Calculated properties

* monoclinic Ge5 Si11 in Cm, substitutional Pb on the Si site (site 11 of 11), sublattice concentration 1/22: DFT-PBEsol substitutional energy 1.34 eV
* orthorhombic Hf1 P2 S6 in Fdd2, substitutional As on the P site, sublattice concentration 1/8: DFT-HSE06 (remark: doubtful: it includes the strain energy of another functional's geometry) substitutional energy 1.04 eV
* monoclinic BaIrO3 in C2/m, substitutional Co on the Ir site (site 2 of 4), sublattice concentration 1/6: DFT-r2SCAN substitutional energy -1.59 eV
* Cu3FeSe4 in P-43m, Ga substituting for Fe, 1 in 4: DFT-r2SCAN substitutional energy 0.34 eV
* trirutile Ta2VO6, substitutional Sn on the vanadium site, sublattice concentration 1/4: DFT-PBEsol (remark: not the ground state) substitutional energy 2.83 eV
* monoclinic As1 Ga4 N1 P2 in Pm, substitutional S on the N site, sublattice concentration 1/4: PET-OMAD-S (machine-learned potential) substitutional energy -1.31 eV
* orthorhombic Ga3 Pt4 Y2 Zn1 in C222, substitutional Ge on the Ga site (8-fold site), sublattice concentration 1/9: AM05 (remark: doubtful: it includes the strain energy of another functional's geometry) substitutional energy 0.16 eV
* trigonal Al2 Ni3 Pd1 Zr2 in P3m1, substitutional Ga on the Al site (next to 3 Ni and 3 Pd), sublattice concentration 1/8: DFT-PBEsol substitutional energy 0.15 eV
* monoclinic B4 Nb3 in C2/m, substitutional Al on the B site (3-fold site), sublattice concentration 1/20: MACE-MPA-0 (machine-learned potential) substitutional energy 3.20 eV
* beta′-MoO3, substitutional Ni on the Mo site (site 1 of 2), sublattice concentration 1/8: DFT-r2SCAN substitutional energy 9.43 eV
* γ-GaSe, substitutional Ir on the Se site (site 1 of 2), sublattice concentration 1/14: DFT (LDA) (remark: doubtful: it includes the strain energy of another functional's geometry) substitutional energy 3.09 eV
* rhombohedral In1 P1 S1 Zn1 in R3m, substitutional Ag on the Zn site, sublattice concentration 1/7: DFT (LDA) (remark: doubtful: it includes the strain energy of another functional's geometry) substitutional energy 1.52 eV
* monoclinic Al2 As1 Sb1 in Cm, substitutional Se on the Sb site (site 1 of 3), sublattice concentration 1/8: DFT-r2SCAN substitutional energy -1.36 eV
* cubic Ni1 Pd1 Sn1 Zr1 in F-43m, substitutional Hf on the Zr site, sublattice concentration 1/8: DFT-PBEsol substitutional energy 0.11 eV
* tetragonal Ag2 Mn1 S4 Sn1 in I-4, substitutional Sb on the Sn site, sublattice concentration 1/4: r²SCAN+rVV10 substitutional energy 1.54 eV
* monoclinic As1 In7 Sb6 in Cm, substitutional Cd on the In site (site 7 of 7), sublattice concentration 1/21: DFT-r2SCAN substitutional energy 0.72 eV
* rhombohedral Co1 Fe4 Ga2 in R-3m, substitutional Mn on the Fe site (next to 3 Co, 7 Fe and 4 Ga), sublattice concentration 1/16: DFT-r2SCAN substitutional energy -0.14 eV
* trigonal Ba2 Ge3 Mg6 in P31m, substitutional Si on the Ge site, sublattice concentration 1/9: r²SCAN+SOC (remark: doubtful: it includes the strain energy of another functional's geometry) substitutional energy 0.48 eV
* tetragonal Au1 Pt3 Zn4 in P4/mmm, substitutional Ni on the Pt site (site 2 of 2), sublattice concentration 1/12: DFT-PBEsol substitutional energy 0.66 eV
* Sc4GeAsTe2 in P2/m, Sb substituting for As, 1 in 4: PET-MAD-S 1.6 (machine-learned potential) substitutional energy 1.07 eV
* alpha-AgAlO2, substitutional Hg on the Al site, sublattice concentration 1/7: SevenNet-0 (machine-learned potential) substitutional energy 8.57 eV
* orthorhombic Cu3 Pt1 Zn4 in Pmma, substitutional Ga on the Zn site (site 2 of 2), sublattice concentration 1/16: SevenNet-l3i5 (machine-learned potential) substitutional energy -0.02 eV
* ScBi2AlO6 in P21/c, Pb substituting for Bi, 1 in 8: MACE-MPA-0 (machine-learned potential) substitutional energy 0.45 eV
* ilmenite-type ZnGeO3, substitutional Pd on the Zn site, sublattice concentration 1/8: WC (remark: doubtful: it includes the strain energy of another functional's geometry) substitutional energy 3.63 eV